First-principles data

Q: What does PBE give for Zn2SiGeAs4 [I-4]?
A: The formation energy per atom is -0.2 eV per atom.

Task: estimate the PBE result for CoPt2Si6 [Immm] (remark: doubtful: it includes the strain energy of another functional's geometry).
Answer: formation energy per atom -0.5 eV per atom

Task: estimate the PBE result for Sr4Ti2TaNbO12 [I4/mmm] (remark: doubtful: it includes the strain energy of another functional's geometry).
Answer: formation energy per atom -3.2 eV per atom

Task: estimate the PBE+rVV10L result for AuIn [P4/mmm] (remark: doubtful: it includes the strain energy of another functional's geometry).
Answer: formation energy per atom -0.1 eV per atom
Measurements on AuIn (phase not stated) find a formation enthalpy of -10.8 kcal/mol (298.15 K).

Q: What does PBE give for ordered InP0.6As0.4 [I-4m2]?
A: The formation energy per atom is -0.2 eV per atom.

Q: What does SevenNet-l3i5 (machine-learned potential) give for KGdOSe [R3m]?
A: The formation energy per atom is -2.1 eV per atom.

Task: estimate the PBEsol result for brookite TiO2.
Answer: formation energy per atom -3.1 eV per atom
In the lab, it shows a formation enthalpy of -941.8 kJ/mol (brookite, 298 K).

Task: estimate the PBEsol result for CaV2As2 [P-3m1] (remark: doubtful: it includes the strain energy of another functional's geometry).
Answer: formation energy per atom -0.6 eV per atom

Task: estimate the PBE result for Ga2Te3 [Cc].
Answer: formation energy per atom -0.3 eV per atom
Measurements on Ga2Te3 (α, F-43m) find a formation enthalpy of -239 kJ/mol.

Task: estimate the PBEsol result for TiNbSi4 [F222].
Answer: formation energy per atom -0.7 eV per atom

Q: What does SevenNet-l3i5 (machine-learned potential) give for SrEuTi2O6 [Fm-3m]?
A: The formation energy per atom is -3.1 eV per atom.

Q: What does LDA give for CdHgIr2O6 [Amm2] (remark: doubtful: it includes the strain energy of another functional's geometry)?
A: The formation energy per atom is -0.9 eV per atom.

Task: estimate the PBE+D3(BJ) result for Cs2InBiBrCl5 [I4mm] (remark: doubtful: it includes the strain energy of another functional's geometry).
Answer: formation energy per atom -1.5 eV per atom

Task: estimate the r2SCAN result for epsilon-FeSi (remark: doubtful: it includes the strain energy of another functional's geometry).
Answer: formation energy per atom -0.3 eV per atom
When it is measured, the formation enthalpy is -80.3 kJ/mol (298 K).

Task: estimate the MACE-MPA-0 (machine-learned potential) result for ScIn2N3 [Cc].
Answer: formation energy per atom -0.5 eV per atom

Task: estimate the rev-vdW-DF2 result for GeBi2Se2Te2 [R3m].
Answer: formation energy per atom -0.2 eV per atom

Task: estimate the LDA result for ScIrSi3 [I4mm] (remark: doubtful: it includes the strain energy of another functional's geometry).
Answer: formation energy per atom -0.7 eV per atom

Task: estimate the SevenNet-l3i5 (machine-learned potential) result for Mo3CrN4 [P-6m2].
Answer: formation energy per atom -0.4 eV per atom

Task: estimate the MACE-MPA-0+D3(BJ) (machine-learned potential) result for NaLaHfZrO6 [I-4].
Answer: formation energy per atom -3.4 eV per atom

Task: estimate the SevenNet-l3i5 (machine-learned potential) result for B3 ZnO.
Answer: formation energy per atom -1.4 eV per atom
As measured, ZnO (zincite, P63mc) has a formation enthalpy of -348.3 kJ/mol (298 K).

Q: What does PW91 give for In5AlSb6 [Cm] (remark: doubtful: it includes the strain energy of another functional's geometry)?
A: The formation energy per atom is -0.1 eV per atom.

Q: What does SevenNet-0 (machine-learned potential) give for In2AlAs2Sb [Imm2]?
A: The formation energy per atom is -0.2 eV per atom.

Task: estimate the PBE result for ScGaBiAlO6 [R3].
Answer: formation energy per atom -2.3 eV per atom

Task: estimate the optB88-vdW result for TaW5 [P2/m] (remark: doubtful: it includes the strain energy of another functional's geometry).
Answer: formation energy per atom 0.0 eV per atom

Q: What does PET-OMAD-S (machine-learned potential) give for HfSnS4 [Imma]?
A: The formation energy per atom is -1.0 eV per atom.

Q: What does PBE+D3(BJ) give for a 2D form of Hf2TaS2Se4 [Cm] (1-layer slab)?
A: The formation energy per atom is -1.1 eV per atom.

Task: estimate the PET-OMat-S (machine-learned potential) result for MgSb2 [P21/m].
Answer: formation energy per atom -0.1 eV per atom

Task: estimate the SevenNet-l3i5 (machine-learned potential) result for TiBiSc2O6 [R3].
Answer: formation energy per atom -2.7 eV per atom

Q: What does PBE give for MgAg3 [Imm2]?
A: The formation energy per atom is -0.1 eV per atom.

Q: What does PET-OMat-S (machine-learned potential) give for Al3P2As [P3m1]?
A: The formation energy per atom is -0.6 eV per atom.

Task: estimate the PBE+D3(BJ) result for InS [P63/mmc].
Answer: formation energy per atom -0.6 eV per atom
Experimentally, InS (Pnnm) has a formation enthalpy of -33 kcal/mol (298 K).

Q: What does LDA give for MoSeTe [P63mc] (remark: doubtful: it includes the strain energy of another functional's geometry)?
A: The formation energy per atom is -0.4 eV per atom.